- pristine m-WO3(001) after substitution of S for 3.7 O/nm², 1.08 nm² cell: HSE06//r²SCAN+rVV10 highest occupied energy level in the top half of the slab with respect to vacuum -7.77 eV, conduction band edge of the slab's upper half on the absolute (vacuum) scale -5.87 eV